Formula	Space group	System	Theory	Lattice constant a [Å]	Lattice constant b [Å]	Lattice constant c [Å]	Mean distance from the doped site to its 4 nearest neighbours [Å]	Change in volume per atom [%]
triclinic Ag₂AlAsS₄	#1	Zn replacing As (Zn_{As}), 1 of 4 replaced	DFT-PBEsol	5.398	5.731	6.502	2.317	1.188